Relaxed structures from a DFT study of an N vacancy near the interface of SiO2 on the polar faces of Al0.25Ga0.75N

They can include metastable forms and reference structures, such as a clean host or a free molecule. Learned potentials proposed many of the starting structures, and made any amorphous part.

A periodic cell (Al20Ga59H6N74O73Si33, charge +1), relaxed in HSE06:
265
Lattice="11.4786 0 0 -0.4415 11.4701 0 0.8757 -0.6175 24.9292" pbc="T T T"
N 8.496 7.178 0.498
N 2.306 8.836 0.468
N 4.627 11.064 0.614
N 9.406 4.157 0.706
N 3.297 5.713 0.745
N 0.165 6.444 0.726
N 5.424 7.932 0.711
N 6.241 4.889 0.77
N 1.889 0.413 0.893
N 7.224 1.903 0.899
N 1.04 3.393 0.876
N 10.761 9.564 0.864
N 7.785 10.32 0.87
N 10.375 1.134 0.954
N 4.139 2.692 0.98
Ga 10.296 7.712 1.237
Ga 4.097 9.3 1.228
Ga 3.75 0.846 1.328
Ga 11.158 4.699 1.349
Ga 8.031 5.408 1.256
Ga 1.925 7.033 1.277
Ga 7.223 8.509 1.315
Al 1.059 10.063 1.291
Ga 6.795 0.081 1.367
Ga 9.015 2.394 1.418
Ga 2.794 3.971 1.445
Al 5.023 6.173 1.39
Al 9.49 10.855 1.446
Al 0.597 1.653 1.472
Ga 5.911 3.171 1.525
N 10.278 7.724 3.221
N 4.113 9.234 3.241
N 1.109 9.988 3.219
N 6.774 0.09 3.327
N 3.731 0.858 3.313
N 0.634 1.645 3.341
N 11.174 4.695 3.298
N 8.04 5.454 3.252
N 5.012 6.225 3.294
N 1.978 7.017 3.27
N 7.165 8.487 3.271
N 9.446 10.797 3.324
N 8.977 2.409 3.367
N 5.909 3.207 3.445
N 2.817 3.997 3.387
Ga 1.957 0.33 3.882
Ga 10.327 1.126 3.927
Ga 1.032 3.444 3.946
Ga 9.395 4.216 3.926
Al 6.326 4.984 3.923
Al 3.268 5.756 3.911
Ga 0.169 6.488 3.874
Ga 8.519 7.226 3.895
Al 5.429 7.994 3.871
Al 2.391 8.761 3.887
Ga 10.785 9.502 3.859
Ga 7.664 10.275 3.921
Ga 4.574 11.024 3.928
Ga 7.217 1.873 3.976
Ga 4.124 2.651 3.965
N 1.949 0.347 5.85
N 6.333 4.984 5.823
N 3.242 5.765 5.818
N 5.421 8.038 5.79
N 2.415 8.746 5.82
N 10.78 9.52 5.812
N 10.327 1.119 5.867
N 7.199 1.842 5.919
N 4.116 2.643 5.939
N 0.999 3.456 5.88
N 9.447 4.222 5.878
N 0.192 6.462 5.854
N 8.531 7.256 5.853
N 7.625 10.319 5.889
N 4.593 11.021 5.923
Ga 2.775 3.978 6.443
Al 11.188 4.71 6.448
Al 1.932 6.991 6.415
Ga 1.059 10.027 6.444
Ga 9.441 10.788 6.441
Al 6.77 0.095 6.491
Ga 3.694 0.838 6.515
Ga 0.619 1.637 6.457
Ga 8.994 2.405 6.452
Ga 5.918 3.199 6.472
Ga 8.091 5.475 6.512
Ga 5.019 6.257 6.495
Ga 10.311 7.752 6.457
Ga 7.185 8.513 6.494
Al 4.147 9.256 6.456
N 11.192 4.683 8.335
N 1.941 6.974 8.32
N 6.721 0.108 8.398
N 0.662 1.614 8.399
N 8.986 2.386 8.374
N 5.894 3.247 8.431
N 2.806 3.95 8.383
N 10.29 7.785 8.408
N 4.198 9.26 8.383
N 1.08 10.069 8.406
N 9.452 10.778 8.381
N 8.051 5.456 8.466
N 5.071 6.255 8.496
N 7.145 8.489 8.463
Al 4.159 2.832 8.937
Ga 0.128 6.477 8.939
Ga 2.394 8.759 8.924
Ga 2.019 0.381 9.029
Ga 10.323 1.106 8.969
Ga 7.223 1.914 9.021
Ga 1.03 3.414 9.036
Ga 9.427 4.173 9.009
Ga 3.281 5.723 9.03
Ga 7.684 10.28 8.998
Al 4.654 10.944 9.05
Al 6.347 4.979 9.134
Ga 8.533 7.249 9.102
Ga 10.786 9.546 9.085
Al 5.445 8.004 9.156
N 4.105 2.709 10.736
N 10.321 1.123 10.866
N 9.446 4.111 10.916
N 0.168 6.496 10.861
N 2.373 8.689 10.856
N 7.719 10.295 10.909
N 4.542 11.026 10.933
N 2.04 0.406 11.04
N 7.269 1.919 10.966
N 1.003 3.318 10.976
N 3.213 5.727 11.009
N 8.55 7.249 11.041
N 6.323 4.935 11.09
N 5.357 8.085 11.14
N 10.852 9.595 11.079
Al 1.884 6.957 11.194
Ga 6.821 0.112 11.494
Ga 3.847 1.009 11.536
Al 9.043 2.377 11.539
Ga 11.203 4.683 11.519
Al 0.562 1.549 11.556
Ga 5.841 3.087 11.562
Ga 2.754 3.897 11.631
Al 3.956 9.339 11.649
Ga 1.201 10.056 11.589
Ga 9.454 10.843 11.555
Ga 8.177 5.413 11.655
Ga 10.347 7.747 11.741
Ga 7.236 8.544 11.68
Ga 4.982 6.221 11.803
O 5.041 1.96 12.997
H 2.874 3.746 13.144
O 2.704 9.76 13.098
O 11.711 0.93 13.157
O 9.322 2.134 13.226
O 6.901 -0.105 13.258
O 11.39 5.149 13.252
H 10.555 7.862 13.259
O 8.705 5.243 13.362
O 7.535 8.914 13.444
O 4.978 6.032 13.619
O 9.066 11.049 13.694
Si 10.298 1.081 13.941
Si 7.486 10.407 14.023
Si 10.087 5.231 14.184
Si 5.179 2.254 14.625
O 3.248 7.675 14.577
O 6.364 3.383 14.742
Si 3.003 9.259 14.679
Si 4.12 6.345 14.949
O 4.402 9.995 14.927
O 3.709 2.705 15.116
O 10.163 3.986 15.201
O 2.983 5.21 15.213
O 10.084 6.54 15.165
O 5.573 0.987 15.522
O 10.627 1.446 15.472
O 6.919 10.49 15.542
O 1.147 3.218 15.677
Si 2.676 3.737 15.813
O 1.881 9.523 15.808
O 7.737 5.575 15.859
Si 5.367 10.9 15.855
Si 11.061 2.939 16.003
Si 7.104 4.064 16.037
O 5.013 6.578 16.318
Si 8.931 6.65 16.275
O 8.632 8.247 16.514
O 10.92 9.627 16.642
O 8.119 3.006 16.713
O 5.899 4.267 17.101
Si 0.966 9.371 17.161
Si 9.471 9.369 17.347
O 4.892 10.57 17.349
O 2.968 3.78 17.375
O 10.601 3.042 17.56
Si 5.568 5.755 17.643
O 8.611 10.72 17.62
O 9.443 6.148 17.725
O 1.081 7.917 17.912
Si 9.044 2.952 18.055
O 1.434 10.519 18.225
O 6.902 6.261 18.465
Si 3.121 4.592 18.742
O 4.375 5.62 18.71
O 8.851 1.571 18.843
O 9.874 8.893 18.844
Si 8.472 0.017 18.948
Si 8.408 5.758 18.908
Si 4.934 10.992 18.911
O 8.553 4.146 19.049
O 1.817 5.519 18.975
O 4.501 0.874 19.126
O 6.905 -0.113 19.175
Si 1.375 7.045 19.276
Si 1.69 -0.395 19.752
O 3.392 3.41 19.793
O 4.446 9.706 19.788
O 2.11 1.152 19.96
O 2.601 7.784 20.021
Si 3.588 1.836 20.077
Si 9.955 9.826 20.176
O 11.197 10.844 20.174
O 8.892 6.476 20.266
O 11.563 6.877 20.264
O 8.672 10.783 20.258
Si 3.265 9.082 20.714
O 2.143 10.239 20.801
Si 10.168 7.111 21.041
O 10.025 8.703 21.315
O 4.334 1.886 21.506
O 5.792 -0.247 22.11
O 3.638 8.648 22.242
Si 5.243 1.167 22.605
O 10.077 6.455 22.553
O 5.362 4.206 23.249
O 6.141 8.642 23.198
O 11.477 4.292 23.31
O 1.563 7.315 23.276
O 6.432 1.947 23.39
O 10.211 1.922 23.408
O 8.783 4.107 23.416
O 2.763 4.7 23.373
O 7.395 6.259 23.419
O 1.555 0.875 23.542
Ga 6.027 10.383 23.54
O 8.211 -0.559 23.609
O 4.676 6.617 23.575
O 8.732 8.331 23.591
Si 2.713 8.377 23.562
Ga 7.021 3.717 23.738
Ga 1.203 5.572 23.694
Si 8.954 6.745 23.682
O 2.032 9.863 23.702
O 10.344 10.345 23.663
O 4.135 0.662 23.757
Si 10.214 3.466 23.816
Ga 11.286 0.591 23.895
Si 4.212 5.08 23.869
Si 6.15 7.238 23.863
Si 8.869 9.854 24.028
Si 2.731 -0.055 24.061
H 8.058 1.257 24.804
H 1.948 2.754 24.782
H 11.583 9.048 24.774
H 5.113 2.109 24.896

A periodic cell (Al20Ga59H6N74O73Si33, charge +1), relaxed in HSE06:
265
Lattice="11.4786 0 0 -0.4415 11.4701 0 0.8757 -0.6175 24.9292" pbc="T T T"
N 8.504 7.175 0.496
N 2.312 8.834 0.468
N 4.634 11.062 0.611
N 9.415 4.154 0.705
N 3.304 5.711 0.744
N 0.172 6.441 0.727
N 5.431 7.93 0.708
N 6.248 4.888 0.768
N 1.897 0.411 0.893
N 7.234 1.903 0.896
N 1.049 3.389 0.879
N 10.769 9.561 0.865
N 7.794 10.318 0.869
N 10.385 1.132 0.955
N 4.146 2.69 0.978
Ga 10.304 7.71 1.237
Ga 4.104 9.298 1.224
Ga 3.758 0.844 1.326
Ga 8.039 5.406 1.254
Ga 1.932 7.03 1.277
Ga 7.23 8.507 1.312
Al 1.067 10.062 1.292
Ga 6.804 0.08 1.361
Ga 9.025 2.391 1.418
Ga 2.802 3.969 1.446
Ga 11.166 4.696 1.35
Al 5.03 6.171 1.387
Al 9.499 10.853 1.446
Al 0.607 1.649 1.476
Ga 5.919 3.169 1.521
N 10.287 7.722 3.222
N 4.119 9.23 3.237
N 1.117 9.987 3.221
N 6.786 0.088 3.32
N 3.741 0.855 3.311
N 0.646 1.639 3.346
N 11.183 4.691 3.3
N 8.048 5.451 3.251
N 5.018 6.221 3.291
N 1.984 7.014 3.27
N 7.172 8.485 3.267
N 9.457 10.794 3.324
N 8.989 2.406 3.366
N 5.918 3.205 3.441
N 2.825 3.993 3.389
Ga 1.971 0.326 3.889
Ga 10.338 1.122 3.931
Ga 9.404 4.214 3.926
Al 6.334 4.982 3.921
Al 3.276 5.753 3.912
Ga 0.176 6.484 3.875
Ga 8.526 7.224 3.894
Al 5.437 7.991 3.866
Al 2.397 8.758 3.886
Ga 10.795 9.5 3.862
Ga 7.674 10.272 3.915
Ga 4.587 11.019 3.92
Ga 7.227 1.872 3.97
Ga 4.134 2.648 3.964
Ga 1.04 3.438 3.95
N 6.34 4.983 5.821
N 3.247 5.761 5.819
N 5.428 8.032 5.783
N 2.415 8.742 5.819
N 10.79 9.517 5.817
N 1.97 0.344 5.864
N 10.34 1.114 5.874
N 7.21 1.843 5.91
N 4.129 2.638 5.939
N 1.008 3.447 5.887
N 9.455 4.22 5.878
N 0.197 6.456 5.856
N 8.537 7.254 5.852
N 7.637 10.315 5.881
N 4.612 11.011 5.905
Ga 9.003 2.404 6.449
Ga 2.785 3.972 6.443
Al 1.936 6.986 6.416
Al 4.152 9.25 6.445
Ga 9.446 10.783 6.444
Al 6.785 0.094 6.478
Ga 3.727 0.827 6.517
Ga 0.633 1.628 6.468
Ga 5.93 3.198 6.47
Al 11.195 4.704 6.451
Ga 8.097 5.474 6.511
Ga 5.026 6.256 6.495
Ga 10.316 7.748 6.457
Ga 7.189 8.512 6.491
Ga 1.067 10.026 6.452
N 11.199 4.671 8.338
N 1.936 6.97 8.321
N 6.754 0.125 8.378
N 0.684 1.582 8.419
N 8.995 2.391 8.371
N 5.904 3.253 8.43
N 2.813 3.941 8.383
N 10.289 7.777 8.409
N 4.179 9.239 8.363
N 1.073 10.087 8.425
N 9.45 10.772 8.385
N 8.054 5.457 8.466
N 5.072 6.258 8.495
N 7.143 8.491 8.46
Al 4.175 2.831 8.936
Ga 0.127 6.468 8.941
Ga 2.388 8.757 8.924
Ga 10.313 1.103 8.97
Ga 7.231 1.919 9.019
Ga 1.038 3.402 9.041
Ga 9.43 4.174 9.011
Ga 3.283 5.722 9.027
Ga 7.668 10.285 8.997
Ga 4.553 11.049 8.991
Al 1.877 0.324 9.09
Al 6.349 4.984 9.135
Ga 8.527 7.251 9.102
Ga 10.772 9.532 9.091
Al 5.438 8.018 9.151
N 4.096 2.708 10.734
N 10.312 1.121 10.866
N 9.441 4.11 10.918
N 0.163 6.493 10.863
N 2.366 8.686 10.856
N 7.707 10.297 10.909
N 2.014 0.394 10.994
N 7.264 1.921 10.964
N 0.998 3.314 10.981
N 3.209 5.725 11.006
N 8.543 7.25 11.041
N 4.527 11.036 10.975
N 6.317 4.936 11.091
N 5.349 8.088 11.136
N 10.843 9.591 11.086
Al 1.88 6.954 11.192
Ga 6.808 0.114 11.493
Ga 3.826 1.011 11.527
Al 9.036 2.377 11.542
Ga 11.198 4.681 11.523
Al 0.55 1.548 11.557
Ga 5.835 3.086 11.566
Ga 2.75 3.899 11.632
Al 3.95 9.339 11.638
Ga 1.193 10.046 11.613
Ga 9.441 10.839 11.556
Ga 8.171 5.413 11.656
Ga 10.338 7.743 11.745
Ga 7.227 8.548 11.679
Ga 4.977 6.224 11.8
O 5.032 1.977 12.999
H 2.867 3.749 13.145
O 2.659 9.77 13.096
O 11.715 0.919 13.156
O 9.334 2.136 13.226
O 6.914 -0.078 13.261
O 11.387 5.147 13.255
H 10.55 7.855 13.262
O 8.701 5.245 13.362
O 7.522 8.924 13.442
O 4.969 6.041 13.618
O 9.066 11.047 13.7
Si 10.302 1.077 13.943
Si 7.479 10.415 14.025
Si 10.082 5.231 14.186
Si 5.173 2.267 14.625
O 3.244 7.691 14.572
O 6.359 3.396 14.741
Si 2.983 9.272 14.675
Si 4.111 6.358 14.948
O 4.378 10.023 14.902
O 3.703 2.719 15.116
O 10.154 3.988 15.204
O 2.973 5.224 15.213
O 10.081 6.542 15.166
O 5.568 1.001 15.524
O 10.632 1.448 15.472
O 6.9 10.49 15.54
O 1.14 3.229 15.679
Si 2.669 3.75 15.813
O 1.873 9.53 15.814
Si 5.349 10.909 15.845
O 7.731 5.583 15.859
Si 11.056 2.943 16.005
Si 7.097 4.072 16.037
O 5.003 6.587 16.318
Si 8.926 6.655 16.275
O 8.627 8.252 16.511
O 10.914 9.632 16.641
O 8.11 3.013 16.712
O 5.892 4.276 17.101
Si 0.958 9.375 17.166
Si 9.465 9.374 17.344
O 4.867 10.571 17.337
O 2.963 3.79 17.375
O 10.593 3.043 17.561
Si 5.56 5.764 17.642
O 8.606 10.726 17.613
O 9.436 6.154 17.725
O 1.074 7.92 17.912
Si 9.035 2.957 18.055
O 1.424 10.521 18.232
O 6.894 6.268 18.464
Si 3.116 4.597 18.744
O 4.369 5.626 18.713
O 8.838 1.576 18.841
O 9.866 8.9 18.842
Si 8.461 0.021 18.94
Si 8.4 5.764 18.908
Si 4.921 10.993 18.899
O 8.544 4.151 19.047
O 1.81 5.521 18.979
O 4.492 0.877 19.119
O 6.893 -0.116 19.156
Si 1.368 7.048 19.276
Si 1.681 -0.392 19.759
O 3.387 3.411 19.793
O 4.434 9.71 19.781
O 2.105 1.153 19.968
O 2.595 7.786 20.021
Si 3.585 1.837 20.077
Si 9.944 9.832 20.175
O 11.188 10.849 20.18
O 8.884 6.48 20.266
O 11.556 6.883 20.262
O 8.66 10.787 20.251
Si 3.26 9.084 20.713
O 2.134 10.238 20.805
Si 10.161 7.116 21.038
O 10.013 8.707 21.313
O 4.339 1.885 21.503
O 5.801 -0.247 22.105
O 3.64 8.649 22.239
O 10.079 6.456 22.549
Si 5.249 1.165 22.601
O 5.368 4.207 23.247
O 6.145 8.64 23.194
O 11.482 4.292 23.308
O 1.568 7.312 23.277
O 6.436 1.946 23.387
O 10.22 1.919 23.408
O 8.79 4.103 23.416
O 2.769 4.697 23.372
O 7.401 6.257 23.417
O 1.563 0.874 23.541
Ga 6.035 10.381 23.535
O 8.219 -0.562 23.607
O 4.68 6.617 23.574
O 8.736 8.329 23.593
Si 2.718 8.375 23.562
Ga 7.027 3.715 23.736
Ga 1.21 5.57 23.694
Si 8.959 6.743 23.681
O 2.036 9.861 23.703
O 10.351 10.343 23.661
O 4.143 0.658 23.754
Si 10.222 3.464 23.815
Ga 11.295 0.589 23.895
Si 4.218 5.078 23.868
Si 6.156 7.236 23.859
Si 8.877 9.852 24.027
Si 2.738 -0.057 24.06
H 8.071 1.258 24.801
H 1.956 2.749 24.784
H 11.592 9.045 24.775
H 5.119 2.107 24.893

A periodic cell (Al20Ga59H6N74O73Si33, net moment 1 μB), relaxed in HSE06:
265
Lattice="11.4786 0 0 -0.4415 11.4701 0 0.8757 -0.6175 24.9292" pbc="T T T"
N 8.51 7.194 0.497
N 2.313 8.855 0.462
N 4.641 11.078 0.602
N 9.417 4.168 0.698
N 3.308 5.732 0.728
N 0.176 6.456 0.722
N 5.436 7.951 0.702
N 6.254 4.909 0.752
N 1.9 0.426 0.881
N 7.245 1.914 0.881
N 1.046 3.4 0.865
N 10.775 9.581 0.867
N 7.8 10.336 0.863
N 10.391 1.145 0.951
N 4.152 2.709 0.961
Ga 10.311 7.727 1.243
Ga 4.107 9.318 1.23
Ga 3.762 0.862 1.323
Ga 8.045 5.422 1.255
Ga 1.935 7.049 1.276
Ga 7.235 8.527 1.319
Al 1.072 10.082 1.306
Ga 6.807 0.097 1.369
Ga 9.031 2.405 1.423
Ga 2.801 3.988 1.425
Ga 11.169 4.709 1.351
Al 5.034 6.189 1.381
Al 0.613 1.661 1.481
Ga 5.931 3.184 1.502
Al 9.502 10.869 1.456
N 8.057 5.469 3.243
N 10.292 7.739 3.221
N 4.121 9.251 3.232
N 1.123 10.01 3.225
N 6.786 0.104 3.318
N 3.749 0.879 3.29
N 0.654 1.651 3.344
N 11.185 4.705 3.295
N 5.023 6.24 3.28
N 1.986 7.035 3.261
N 7.175 8.503 3.268
N 9.457 10.811 3.327
N 8.997 2.417 3.366
N 5.94 3.225 3.411
N 2.819 4.022 3.355
Ga 1.991 0.351 3.918
Ga 10.349 1.136 3.945
Ga 4.143 2.684 3.923
Ga 1.047 3.451 3.949
Ga 9.407 4.225 3.931
Al 6.341 4.999 3.914
Al 3.277 5.772 3.904
Ga 0.18 6.497 3.879
Ga 8.531 7.241 3.897
Al 5.437 8.011 3.87
Al 2.401 8.777 3.893
Ga 10.799 9.519 3.871
Ga 7.671 10.293 3.932
Ga 4.582 11.047 3.939
Ga 7.23 1.885 3.977
N 4.147 2.723 5.843
N 6.353 5.007 5.807
N 3.248 5.786 5.805
N 8.54 7.267 5.849
N 5.427 8.052 5.782
N 2.419 8.753 5.816
N 10.791 9.531 5.815
N 2.009 0.368 5.876
N 10.353 1.122 5.88
N 7.212 1.848 5.915
N 1.012 3.455 5.879
N 9.457 4.224 5.878
N 0.199 6.463 5.854
N 7.63 10.332 5.894
N 4.599 11.035 5.905
Ga 2.795 3.99 6.426
Al 1.939 6.999 6.42
Al 6.757 0.102 6.505
Ga 0.659 1.627 6.489
Ga 9.008 2.402 6.461
Ga 5.93 3.22 6.459
Al 11.2 4.703 6.453
Ga 8.103 5.483 6.513
Ga 5.028 6.269 6.487
Ga 10.32 7.76 6.461
Ga 7.188 8.523 6.496
Al 4.149 9.277 6.454
Ga 1.077 10.05 6.459
Ga 9.446 10.794 6.457
Ga 3.772 0.941 6.593
N 11.199 4.655 8.338
N 1.942 6.951 8.323
N 6.671 0.097 8.411
N 0.704 1.562 8.43
N 8.998 2.365 8.381
N 5.92 3.262 8.415
N 2.823 3.928 8.364
N 10.277 7.757 8.406
N 4.186 9.251 8.374
N 1.031 10.012 8.408
N 9.431 10.768 8.395
N 8.057 5.448 8.465
N 5.075 6.255 8.484
N 7.141 8.483 8.461
Al 4.171 2.726 8.836
Ga 0.125 6.455 8.932
Ga 2.385 8.749 8.918
Ga 10.349 1.09 8.984
Ga 7.215 1.9 9.006
Ga 1.054 3.376 9.031
Ga 9.428 4.156 9.011
Ga 3.293 5.691 9.011
Ga 7.644 10.287 8.999
Al 4.52 10.986 9.049
Ga 2.092 0.287 9.099
Al 6.345 4.972 9.123
Ga 8.522 7.239 9.101
Al 5.432 8.009 9.145
Ga 10.761 9.52 9.084
N 4.1 2.652 10.672
N 10.312 1.11 10.887
N 9.44 4.094 10.922
N 0.162 6.476 10.857
N 2.362 8.672 10.855
N 7.702 10.281 10.914
N 7.26 1.899 10.953
N 1.002 3.3 10.976
N 3.214 5.702 10.992
N 8.537 7.23 11.042
N 4.538 11.001 10.963
N 1.99 0.371 11.149
N 6.312 4.917 11.083
N 5.349 8.065 11.135
N 10.828 9.566 11.085
Al 1.884 6.933 11.159
Ga 6.797 0.096 11.492
Ga 3.811 0.971 11.511
Al 9.021 2.36 11.542
Ga 5.817 3.058 11.519
Ga 11.205 4.664 11.513
Ga 9.437 10.824 11.543
Al 0.548 1.541 11.592
Ga 2.773 3.857 11.586
Al 3.948 9.318 11.648
Ga 1.177 10.018 11.608
Ga 8.164 5.392 11.652
Ga 10.335 7.723 11.736
Ga 7.223 8.53 11.677
Ga 4.974 6.203 11.789
O 5.04 1.977 12.988
H 2.92 3.716 13.102
O 2.71 9.694 13.115
O 11.674 1.004 13.212
O 9.253 2.129 13.242
O 6.899 -0.104 13.264
O 11.374 5.13 13.252
H 10.546 7.826 13.255
O 8.685 5.24 13.369
O 7.527 8.907 13.444
O 4.96 6.049 13.616
O 9.057 11.045 13.713
Si 10.247 1.096 13.96
Si 7.481 10.401 14.019
Si 10.072 5.224 14.18
Si 5.173 2.247 14.611
O 3.226 7.651 14.665
Si 3.001 9.236 14.695
O 6.346 3.385 14.768
O 4.398 9.975 14.944
Si 4.114 6.322 14.958
O 3.698 2.672 15.122
O 10.154 3.991 15.214
O 2.983 5.177 15.207
O 10.07 6.534 15.168
O 5.572 0.979 15.51
O 10.564 1.451 15.502
O 6.917 10.478 15.544
O 1.134 3.194 15.688
Si 2.667 3.709 15.809
O 1.868 9.537 15.811
Si 5.367 10.894 15.848
O 7.727 5.561 15.882
Si 11.044 2.934 16.011
Si 7.097 4.047 16.057
O 5.018 6.535 16.326
Si 8.921 6.639 16.281
O 8.619 8.236 16.524
O 10.903 9.628 16.645
O 8.12 2.992 16.727
O 5.911 4.239 17.146
Si 0.954 9.379 17.157
Si 9.456 9.365 17.349
O 2.963 3.768 17.374
O 4.899 10.577 17.351
O 10.601 3.051 17.576
O 8.592 10.712 17.63
Si 5.569 5.734 17.659
O 9.438 6.144 17.733
O 1.072 7.927 17.913
Si 9.046 2.948 18.067
O 1.418 10.528 18.222
O 6.897 6.254 18.486
Si 3.109 4.587 18.736
O 4.37 5.607 18.722
O 9.864 8.891 18.846
Si 5.369 -0.468 18.908
O 8.861 1.566 18.858
Si 8.407 5.753 18.918
Si 8.462 0.017 18.957
O 1.808 5.522 18.957
O 4.484 0.879 19.114
O 8.551 4.141 19.061
O 6.893 -0.092 19.188
Si 1.374 7.048 19.269
Si 1.676 -0.396 19.751
O 3.365 3.409 19.797
O 4.436 9.717 19.785
O 2.102 1.147 19.973
O 2.607 7.779 20.011
Si 3.579 1.837 20.076
Si 9.946 9.825 20.177
O 11.181 10.853 20.169
O 8.897 6.473 20.273
O 11.568 6.878 20.263
O 8.656 10.772 20.264
Si 3.26 9.081 20.71
O 2.123 10.224 20.792
Si 10.174 7.112 21.044
O 10.033 8.703 21.313
O 4.345 1.89 21.493
O 5.804 -0.239 22.106
O 3.639 8.65 22.235
Si 5.255 1.175 22.597
O 10.089 6.463 22.557
O 5.373 4.224 23.232
O 6.158 8.656 23.18
O 11.49 4.304 23.302
O 1.565 7.331 23.276
O 10.231 1.933 23.398
O 6.444 1.964 23.37
O 8.796 4.11 23.4
O 2.777 4.726 23.353
O 7.412 6.276 23.414
O 1.568 0.889 23.525
Ga 6.042 10.395 23.541
O 8.228 -0.548 23.593
O 4.694 6.636 23.562
O 8.749 8.348 23.586
Si 2.716 8.393 23.563
O 10.358 10.36 23.649
O 4.144 0.678 23.745
Ga 7.032 3.735 23.729
Ga 1.213 5.586 23.697
Si 8.967 6.762 23.687
O 2.041 9.882 23.681
Si 10.227 3.476 23.811
Ga 11.303 0.604 23.899
Si 4.225 5.1 23.857
Si 6.166 7.257 23.856
Si 8.886 9.87 24.024
Si 2.74 -0.04 24.054
H 8.092 1.26 24.787
H 1.942 2.753 24.771
H 11.599 9.066 24.777
H 5.122 2.124 24.878
